Calculated properties

Formula & Space group & System & Functional & Result \\
\hline
Sb$_2$Sr$_2$CaZn$_2$O$_8$ & I4/mmm & - & r2SCAN+rVV10 & DOS near E$_F$ (about ±0.4 eV) 0.116 states/eV per atom \\
Ta$_4$NiAl$_{11}$ & C222 & +1% equibiaxial strain in (001) & LDA & DOS near E$_F$ (about ±0.4 eV) 0.383 states/eV per atom; energy relative to the unstrained structure 3.325 meV atom⁻¹; average in-plane stress (σ$_{xx}$ + σ$_{yy}$)/2 (tensile > 0) 3.541 GPa \\